| Compound | Space group | Method | Remark | Result |
|---|---|---|---|---|
| Ga2S3 | Cm, No. 8 | r2SCAN+rVV10 | - | elastic modulus c46 -0.8 GPa |
| Zr4Fe | I4/m, No. 87 | r2SCAN | - | elastic modulus c16 14.7 GPa |
| GdVO3 | P-1, No. 2 | r2SCAN+U | - | elastic modulus c11 261 GPa; elastic modulus c12 153 GPa; elastic modulus c13 106 GPa; elastic modulus c22 246 GPa; elastic modulus c23 107 GPa; elastic modulus c33 224 GPa |
| AgSeO4 | P-1 | r2SCAN | - | elastic modulus c45 8.4 GPa; elastic modulus c46 -13.7 GPa; elastic modulus c56 -8.5 GPa |
| Sr6IrAu | C2/m | r2SCAN+rVV10 | - | elastic modulus c46 0.3 GPa |
| ZnCl2 | I-42d, No. 122 | r2SCAN+rVV10 | - | elastic modulus c11 22.0 GPa; elastic modulus c12 9.1 GPa; elastic modulus c13 16.6 GPa; elastic modulus c33 31.9 GPa; elastic modulus c44 16.1 GPa; elastic modulus c66 10.5 GPa |
| C7H7BrN2O | P21 | r2SCAN+rVV10 | - | elastic modulus c11 38.0 GPa; elastic modulus c12 9.4 GPa; elastic modulus c13 8.9 GPa; elastic modulus c22 15.8 GPa; elastic modulus c23 13.9 GPa; elastic modulus c33 16.5 GPa |
| MnNi3Ga | C2/c | r2SCAN | - | elastic modulus c44 86.7 GPa; elastic modulus c55 35.0 GPa; elastic modulus c66 97.2 GPa; elastic modulus c15 33.3 GPa; elastic modulus c25 -41.7 GPa; elastic modulus c35 -5.1 GPa |
| V5WMo6 | Immm | r2SCAN | - | elastic modulus c44 63.1 GPa; elastic modulus c55 135 GPa; elastic modulus c66 61.4 GPa |
| LaTiN2 | Pmmn, No. 59 | r2SCAN | - | elastic modulus c11 235 GPa; elastic modulus c12 113 GPa; elastic modulus c13 98.2 GPa; elastic modulus c22 375 GPa; elastic modulus c23 118 GPa; elastic modulus c33 298 GPa |
| TiZnIn | P6_3/mmc, No. 194 | r2SCAN | - | elastic modulus c11 180 GPa; elastic modulus c12 81.6 GPa; elastic modulus c13 43.9 GPa; elastic modulus c33 171 GPa; elastic modulus c44 65.3 GPa |
| HfZrNi2Cu2In2 | P-4m2, No. 115 | r2SCAN | - | elastic modulus c11 240 GPa; elastic modulus c12 74.0 GPa; elastic modulus c13 122 GPa; elastic modulus c33 192 GPa; elastic modulus c44 82.7 GPa; elastic modulus c66 35.9 GPa |
| MnPt5Cu4 | Pmma, No. 51 | r2SCAN | elastically unstable | elastic modulus c44 95.7 GPa; elastic modulus c55 -20.2 GPa; elastic modulus c66 88.3 GPa |
| LaRhSbO | P4/nmm, No. 129 | r2SCAN | - | elastic modulus c11 159 GPa; elastic modulus c12 65.6 GPa; elastic modulus c13 67.6 GPa; elastic modulus c33 91.2 GPa; elastic modulus c44 46.9 GPa; elastic modulus c66 48.7 GPa |
| Ba2InCrTe5 | Cmc2_1, No. 36 | r2SCAN+rVV10 | - | elastic modulus c11 68.5 GPa; elastic modulus c12 18.0 GPa; elastic modulus c13 25.3 GPa; elastic modulus c22 41.4 GPa; elastic modulus c23 25.1 GPa; elastic modulus c33 48.2 GPa |
| tetragonal SrTiO3 | I4/mcm, No. 140 | r2SCAN | - | elastic modulus c11 338 GPa; elastic modulus c12 95.0 GPa; elastic modulus c13 118 GPa; elastic modulus c33 344 GPa; elastic modulus c44 110 GPa; elastic modulus c66 117 GPa |